{"formula": "Heusler TiPd2In", "case": "(110) facet, thickness t = 6.7 Å", "xc": "DFT (r2SCAN)", "work function φ [eV]": 4.3}
{"formula": "Pt8Te", "sg": "I4/mmm", "case": "(001) surface, 7.9 Å film", "xc": "DFT-PBEsol", "work function φ [eV]": 5.4}